DFT results

1. Zr6Ti12O (space group R-3m, No. 166), (0001) face, thickness t = 9.6 Å: GGA-PBEsol work function φ 4.41 eV
2. PbGe3Si14C2 (space group Pm, No. 6): GGA-PBEsol mean atomic volume 19.3 Å³/atom